Computed values

r²SCAN with a full core hole predicts that an O atom (neighbours Ga at 1.90 Å (which has 4 O), Ga at 1.91 Å (4 O), Ga at 1.96 Å (5 O); 2.48 Å from the defect) at an O vacancy (charge +2; the missing O was bonded to 3 Ga; nearest metals Ga at 2.3 Å, Ga at 2.4 Å, Ga at 2.7 Å, Ga at 3.0 Å and Ga at 3.3 Å) in amorphous Ga2O3 (remark: such values missed their lab check; a learned potential made the glass) has a shift of the onset of the O K-edge absorption (relative to the same atom without the defect) of -0.09 eV and a shift of the centroid of the O K-edge absorption (relative to the same atom without the defect) of -0.23 eV.
r²SCAN with half a core hole predicts that an O atom (neighbours Ga at 1.81 Å (which has 4 O), Zn at 1.99 Å (4 O), In at 2.06 Å (4 O); 1.8 Å from the defect) at an O vacancy (charge +2; the missing O was bonded to 3 In and 1 Ga; nearest metals Ga at 2.1 Å, In at 2.4 Å, In at 2.4 Å, In at 2.6 Å and In at 3.1 Å) in low-density a-InGaZnO4 (ρ = 5.53 g/cm³) (remark: such values missed their lab check; a learned potential made the glass) has a shift of the onset of the O K-edge absorption (relative to the same atom without the defect) of 0.58 eV and a shift of the centroid of the O K-edge absorption (relative to the same atom without the defect) of -0.02 eV.
r²SCAN with half a core hole gives an O atom (of a hydroxyl; neighbours In at 2.07 Å (which has 5 O), In at 2.16 Å (6 O); H at 0.999 Å; 1.0 Å from the defect) at interstitial H (charge +1; as a hydroxyl; nearest metals In at 2.7 Å, In at 2.8 Å, In at 2.9 Å, In at 3.0 Å and In at 3.1 Å) in non-crystalline In–Ga–Zn oxide with [In]:[Ga]:[Zn] = 4:1:1 (remark: such values missed their lab check; a learned potential made the glass; includes a lasting rearrangement of the glass) a shift of the onset of the O K-edge absorption (relative to the same atom without the defect) of 2.38 eV and a shift of the centroid of the O K-edge absorption (relative to the same atom without the defect) of 1.72 eV.
LAK with a full core hole on r²SCAN geometries predicts that an O atom (neighbours Ga at 1.91 Å (which has 4 O), In at 2.18 Å (5 O), In at 2.29 Å (6 O), In at 2.36 Å (6 O); 3.76 Å from the defect) at an O vacancy (charge +2; the missing O was bonded to 2 In and 2 Ga; nearest metals In at 2.2 Å, Ga at 2.4 Å, In at 2.5 Å, Ga at 2.6 Å and Ga at 3.4 Å) in amorphous In-Ga oxide (In:Ga = 3:1) (remark: such values missed their lab check; a learned potential made the glass; includes a lasting rearrangement of the glass) has a shift of the onset of the O K-edge absorption (relative to the same atom without the defect) of 0.08 eV and a shift of the centroid of the O K-edge absorption (relative to the same atom without the defect) of -0.25 eV.
LAK with a full core hole on r²SCAN geometries predicts that an O atom (of a hydroxyl; neighbours Ga at 1.86 Å (which has 4 O), In at 2.13 Å (5 O); H at 0.973 Å; 0.97 Å from the defect) at interstitial H (charge +1; as a hydroxyl; nearest metals Ga at 2.3 Å, Zn at 2.7 Å, In at 2.7 Å, Ga at 2.9 Å and In at 2.9 Å) in amorphous In-Ga-Zn oxide (In:Ga:Zn = 1:3:2) (remark: such values missed their lab check; a learned potential made the glass) has a shift of the onset of the O K-edge absorption (relative to the same atom without the defect) of 2.34 eV and a shift of the centroid of the O K-edge absorption (relative to the same atom without the defect) of 1.22 eV.
LAK with a full core hole on r²SCAN geometries predicts that an O atom (neighbours In at 2.08 Å (which has 6 O), In at 2.14 Å (5 O), In at 2.15 Å (5 O), In at 2.63 Å (5 O); 2.65 Å from the defect) at an O vacancy (charge 0; the missing O was bonded to 3 In; nearest metals In at 1.8 Å, In at 1.8 Å, In at 2.1 Å, Ga at 3.6 Å and Zn at 3.7 Å) in non-crystalline In–Ga–Zn oxide with [In]:[Ga]:[Zn] = 3:1:2 (remark: such values missed their lab check; a learned potential made the glass) has a shift of the onset of the O K-edge absorption (relative to the same atom without the defect) of -0.37 eV and a shift of the centroid of the O K-edge absorption (relative to the same atom without the defect) of -0.07 eV.
r²SCAN with half a core hole predicts that an O atom (of a hydroxyl; neighbours Zn at 2.09 Å (which has 5 O), In at 2.18 Å (6 O), In at 2.34 Å (6 O); H at 0.994 Å; 0.99 Å from the defect) at interstitial H (charge +1; as a hydroxyl; nearest metals Zn at 2.3 Å, In at 2.6 Å, In at 2.6 Å, Zn at 2.6 Å and In at 3.0 Å) in non-crystalline In–Ga–Zn oxide with [In]:[Ga]:[Zn] = 4:2:3 (remark: such values missed their lab check; a learned potential made the glass; the structure isn't a minimum in HSE06; includes a lasting rearrangement of the glass) has a shift of the onset of the O K-edge absorption (relative to the same atom without the defect) of 1.69 eV and a shift of the centroid of the O K-edge absorption (relative to the same atom without the defect) of 1.38 eV.
LAK with a full core hole on r²SCAN geometries gives an O atom (neighbours Zn at 2.02 Å (which has 5 O), In at 2.12 Å (5 O), In at 2.19 Å (6 O), In at 2.23 Å (6 O); 2.54 Å from the defect) at an O vacancy (charge 0; the missing O was bonded to 4 In; nearest metals In at 1.7 Å, In at 2.3 Å, In at 2.6 Å, In at 2.7 Å and Ga at 3.4 Å) in non-crystalline In–Ga–Zn oxide with [In]:[Ga]:[Zn] = 10:1:1 (remark: such values missed their lab check; a learned potential made the glass; it may ionize in a larger cell) a shift of the onset of the O K-edge absorption (relative to the same atom without the defect) of -0.43 eV and a shift of the centroid of the O K-edge absorption (relative to the same atom without the defect) of -0.24 eV.
r²SCAN with a full core hole predicts that an O atom (of a hydroxyl; neighbours In at 2.17 Å (which has 5 O), In at 2.29 Å (6 O), In at 2.37 Å (6 O); H at 0.986 Å; 0.99 Å from the defect) at interstitial H (charge +1; as a hydroxyl; nearest metals In at 2.5 Å, Ga at 2.7 Å, In at 2.7 Å, In at 2.8 Å and In at 3.1 Å) in non-crystalline In–Ga–Zn oxide with [In]:[Ga]:[Zn] = 2:1:1 (remark: such values missed their lab check; a learned potential made the glass) has a shift of the onset of the O K-edge absorption (relative to the same atom without the defect) of 1.93 eV and a shift of the centroid of the O K-edge absorption (relative to the same atom without the defect) of 0.92 eV.
r²SCAN with half a core hole predicts that an O atom (neighbours Ga at 1.86 Å (which has 3 O), Ga at 1.89 Å (5 O), Zn at 1.93 Å (4 O); 2.48 Å from the defect) at an O vacancy (charge 0; the missing O was bonded to 2 Ga and 1 Zn; nearest metals Ga at 1.5 Å, Ga at 1.6 Å, Zn at 2.1 Å, Zn at 3.4 Å and Ga at 3.5 Å) in amorphous In-Ga-Zn oxide (In:Ga:Zn = 1:2:1) (remark: such values missed their lab check; a learned potential made the glass) has a shift of the onset of the O K-edge absorption (relative to the same atom without the defect) of -0.58 eV and a shift of the centroid of the O K-edge absorption (relative to the same atom without the defect) of -0.13 eV.
LAK with a full core hole on r²SCAN geometries predicts that an O atom (neighbours Ga at 1.90 Å (which has 4 O), Zn at 1.94 Å (4 O), Zn at 1.98 Å (3 O), Zn at 2.06 Å (4 O); 3.45 Å from the defect) at an O vacancy (charge 0; the missing O was bonded to 4 Zn; nearest metals Zn at 1.5 Å, Zn at 1.8 Å, Zn at 1.9 Å, Zn at 2.8 Å and Zn at 3.3 Å) in non-crystalline In–Ga–Zn oxide with [In]:[Ga]:[Zn] = 1:1:4 (remark: such values missed their lab check; a learned potential made the glass) has a shift of the onset of the O K-edge absorption (relative to the same atom without the defect) of 0.29 eV and a shift of the centroid of the O K-edge absorption (relative to the same atom without the defect) of 0.02 eV.
LAK with a full core hole on r²SCAN geometries predicts that an O atom (neighbours In at 2.09 Å (which has 5 O), In at 2.12 Å (4 O), In at 2.23 Å (6 O), In at 2.47 Å (7 O); 2.52 Å from the defect) at an O vacancy (charge 0; the missing O was bonded to 3 In; nearest metals In at 1.8 Å, In at 1.9 Å, In at 2.5 Å, In at 3.2 Å and Zn at 3.5 Å) in non-crystalline In–Ga–Zn oxide with [In]:[Ga]:[Zn] = 2:1:2 (remark: such values missed their lab check; a learned potential made the glass) has a shift of the onset of the O K-edge absorption (relative to the same atom without the defect) of -0.52 eV and a shift of the centroid of the O K-edge absorption (relative to the same atom without the defect) of -0.33 eV.